Simulation summary

| compound | space group | functional | remark | energy relative to the composition-weighted average of ScVO4 and AlVO4 in their I41/amd forms [meV atom⁻¹] |
|---|---|---|---|---|
| tetragonal ScAlV2O8 | #119 | PET-OMAD-S (machine-learned potential) | doubtful: the cell and its end members may not have kept one structure | 42.66 |